Simulation summary

Q: What does PBEsol ΔSCF on r2SCAN+rVV10 geometries give for a surface Al atom (bonded to 6 Al, and to N of the adsorbate; 0.4 Å above the adsorbate-free surface's top heavy atom; one of 3 alike) beside reacted Sn(NMe2)4 (split into C6H18N3Sn (on Al) and C2H6N (on Al)) on bare Al(111) (coverage 0.91 per nm²) (remark: its lab check passed, but had no case like this; other products may be lower)?
A: The binding energy of the Al 2p3/2 photoemission line (zero at the Fermi level, calibrated using one measured line) is 72.85 eV and the Al 2p3/2 BE shift from the substrate signal is 0.21 eV.

Q: What does PBEsol ΔSCF on r2SCAN+rVV10 geometries give for a surface Al atom (bonded to F and 4 O, and to Cl of the adsorbate; 1.9 Å below the adsorbate-free surface's top heavy atom) beside intact adsorbed SiHCl3 on amorphous Al2O3 with 7.2 F per nm² (coverage 0.90 per nm²) (remark: its lab check passed, but had no case like this; one small patch, and a learned potential made the glass; the surface is metastable, as it has a lower form; its calibration, in a metal, may not carry over; at best metastable, as a reacted form is lower)?
A: The BE(Al 2p3/2) relative to E_vac of the surface prior to adsorption (single-line experimental calibration) is 81.58 eV.